First-principles data

| formula | case | method | remark | piezoelectric stress coefficient e33 [C/m²] | piezoelectric stress coefficient e31 [C/m²] | piezoelectric stress coefficient e15 [C/m²] | e31,eff of a substrate-clamped thin film [C/m²] |
|---|---|---|---|---|---|---|---|
| wurtzite AlN with La on 8.33% of the cation sites | (0001) film at -1% biaxial strain, one quasi-random Al44La4N48 cell, single domain | DFT-PBEsol | not checked against measurements | 1.42 | -0.67 | -0.54 | -1.15 |
| Ti/C co-substituted wurtzite Al0.67Sc0.33N (8.33% of cation sites Ti, 8.33% of anion sites C) | stress-free, Al28Sc16Ti4C4N44 SQS supercell, one configuration, monodomain | DFT-r2SCAN | not checked against measurements | 2.79 | -0.71 | -0.17 | -2.68 |
| In-substituted wurtzite AlN (16.7% of all cation sites) with substitution limited to every second c-plane cation layer | single-domain configuration, supercell of Al40In8N48, σij = 0 for all components | DFT-HSE06 | not checked against measurements | 1.32 | -0.57 | -0.36 | -0.96 |
| wurtzite Ga0.75Sc0.25N with Al on 33.3% of the cation sites | stress-free, one quasi-random Ga20Al16Sc12N48 cell, single domain | DFT-HSE06 | not checked against measurements | 1.80 | -0.58 | -0.26 | -1.42 |